First-principles data

isolated neutral Si–W atom pair, most stable electronic state found, plus sign indicates excess positive charge on the W side; scalar-relativistic r2SCAN; dipole moment at a separation of 0.6 Å: 4.22 D; dipole moment at a separation of 0.7 Å: 3.69 D; dipole moment at a separation of 0.8 Å: 2.65 D; dipole moment at a separation of 0.9 Å: 1.89 D; dipole moment at a separation of 1 Å: 1.53 D; dipole moment at a separation of 1.1 Å: 1.80 D
gaseous [Zn(NEtMe)2]2; PBE0-D3(BJ); total dipole moment: 0.00 D; E(HOMO): -5.27 eV; calculated E_gap (HOMO-LUMO): 5.02 eV; zero-point vibrational correction: 1158.2 kJ/mol; S° at T = 298 K: 730 J/(mol K); strongest infrared absorption peak, harmonic wavenumber: 2936 cm⁻¹
gaseous Ga(OtBu)3; PBE0-D3(BJ); total dipole moment: 0.02 D; E(HOMO): -7.66 eV; calculated E_gap (HOMO-LUMO): 7.11 eV; zero-point vibrational correction: 991.3 kJ/mol; S° at T = 298 K: 621 J/(mol K); strongest infrared absorption peak, harmonic wavenumber: 994 cm⁻¹
gaseous LaCp2Me; PBE0-D3(BJ); total dipole moment: 3.39 D; E(HOMO): -5.73 eV; calculated E_gap (HOMO-LUMO): 4.42 eV; zero-point vibrational correction: 524.5 kJ/mol; S° at T = 298 K: 488 J/(mol K); strongest infrared absorption peak, harmonic wavenumber: 786 cm⁻¹
gaseous SnCl(NH2), name: amidochlorotin; ωB97M-V without VV10//ωB97X-D3(BJ); permanent electric dipole moment: 3.10 D
an isolated pair of neutral Ne and Fe atoms, lowest electronic state found, positive if the Fe end is positive; scalar-relativistic r2SCAN; dipole moment at a separation of 0.45 Å: 0.53 D; dipole moment at a separation of 0.5 Å: -0.08 D; dipole moment at a separation of 0.6 Å: -1.21 D; dipole moment at a separation of 0.7 Å: -2.15 D; dipole moment at a separation of 0.8 Å: -2.80 D; dipole moment at a separation of 0.9 Å: -2.89 D
isolated neutral Al–Os atom pair, most stable electronic state found, plus sign indicates excess positive charge on the Os side; scalar-relativistic r2SCAN; dipole moment at a separation of 2 Å: 1.16 D; dipole moment at a separation of 2.2 Å: 1.13 D
isolated neutral Ni–Sn atom pair, most stable electronic state found, plus sign indicates excess positive charge on the Sn side; scalar-relativistic r2SCAN; dipole moment at a separation of 0.3 Å: 1.64 D; dipole moment at a separation of 0.35 Å: 0.89 D; dipole moment at a separation of 0.4 Å: 1.81 D; dipole moment at a separation of 0.45 Å: 0.68 D; dipole moment at a separation of 0.5 Å: -0.77 D; dipole moment at a separation of 0.6 Å: -1.01 D
gaseous Hf(hmds)(C5H5)Cl2, from the crystal with space group P-1, 2 formula units per primitive cell, hypothetical packing copied from the Ti analogue; rev-vdW-DF2; dipole moment magnitude: 3.21 D; average Hf–Cl bond length: 2.360 Å; average Hf–N bond length: 2.031 Å; average Hf–C bond length: 2.510 Å
gaseous [Ag(NH2)]2; PBE0-D3(BJ); total dipole moment: 0.00 D; E(HOMO): -6.02 eV; calculated E_gap (HOMO-LUMO): 4.32 eV; zero-point vibrational correction: 133.8 kJ/mol; S° at T = 298 K: 347 J/(mol K); strongest infrared absorption peak, harmonic wavenumber: 620 cm⁻¹
isolated neutral B–Ir atom pair, most stable electronic state found, plus sign indicates excess positive charge on the Ir side; scalar-relativistic r2SCAN; dipole moment at a separation of 0.2 Å: -1.96 D; dipole moment at a separation of 0.25 Å: -2.48 D; dipole moment at a separation of 0.3 Å: -3.13 D; dipole moment at a separation of 0.35 Å: -3.48 D; dipole moment at a separation of 0.4 Å: -3.35 D; dipole moment at a separation of 0.45 Å: -3.16 D
gaseous AlH(NiPr2), name: (diisopropylamido)hydridoaluminium; ωB97M-V without VV10//ωB97X-D3(BJ); permanent electric dipole moment: 1.28 D
gaseous TeEt2; PBE0-D3(BJ); total dipole moment: 1.59 D; E(HOMO): -5.64 eV; calculated E_gap (HOMO-LUMO): 5.20 eV; zero-point vibrational correction: 343.7 kJ/mol; S° at T = 298 K: 370 J/(mol K); strongest infrared absorption peak, harmonic wavenumber: 3038 cm⁻¹
isolated neutral Li–S atom pair, most stable electronic state found, plus sign indicates excess positive charge on the S side; scalar-relativistic r2SCAN; dipole moment at a separation of 0.05 Å: 1.58 D; dipole moment at a separation of 0.07 Å: 2.86 D; dipole moment at a separation of 0.1 Å: 3.88 D; dipole moment at a separation of 0.125 Å: 4.08 D; dipole moment at a separation of 0.15 Å: 4.04 D; dipole moment at a separation of 0.2 Å: -0.44 D
gaseous CuH(hfac), name: (hexafluoroacetylacetonato)hydridocopper; ωB97M-V without VV10//ωB97X-D3(BJ); permanent electric dipole moment: 0.87 D
gaseous C17H45GeN3Si4 (SMILES CC(C)(C)C1=[N+]([Si](C)(C)C)[Ge-]([N]([Si](C)(C)C)[Si](C)(C)C)[N]1[Si](C)(C)C), from the crystal with space group P21/c, 4 formula units per primitive cell; rev-vdW-DF2; dipole moment magnitude: 3.15 D; average Ge–N bond length: 2.028 Å; average Si–N bond length: 1.755 Å; average Si–C bond length: 1.885 Å
an isolated pair of neutral Sc and Ta atoms, lowest electronic state found, positive if the Ta end is positive; scalar-relativistic r2SCAN; dipole moment at a separation of 0.7 Å: 0.09 D; dipole moment at a separation of 0.8 Å: 0.47 D; dipole moment at a separation of 0.9 Å: -0.40 D; dipole moment at a separation of 1 Å: 0.06 D; dipole moment at a separation of 1.1 Å: 0.18 D; dipole moment at a separation of 1.2 Å: -0.11 D
an isolated pair of neutral Ar and Se atoms, lowest electronic state found, positive if the Se end is positive; scalar-relativistic r2SCAN; dipole moment at a separation of 3 Å: -0.50 D; dipole moment at a separation of 3.25 Å: -0.30 D
gaseous B(SiH3), name: (silyl)boron; ωB97M-V without VV10//ωB97X-D3(BJ) (remark: a structure keeps a stray imaginary mode); permanent electric dipole moment: 1.49 D
gaseous SiHI2N(CH3)2; ωB97X-D3(BJ); magnitude of the dipole moment: 2.42 D
gaseous Sr(acac)2, acac: acetylacetonato; PBE0-D3(BJ); total dipole moment: 0.01 D; E(HOMO): -6.33 eV; calculated E_gap (HOMO-LUMO): 5.25 eV; zero-point vibrational correction: 586.7 kJ/mol; S° at T = 298 K: 584 J/(mol K); strongest infrared absorption peak, harmonic wavenumber: 1651 cm⁻¹
gaseous Pt(CH3)Cl(CO)2; ωB97X-D3(BJ); magnitude of the dipole moment: 3.94 D
an isolated pair of neutral Ga and Tl atoms, lowest electronic state found, positive if the Tl end is positive; scalar-relativistic r2SCAN; dipole moment at a separation of 2.4 Å: 0.64 D
gaseous MoI3; ωB97X-D3(BJ); magnitude of the dipole moment: 0.00 D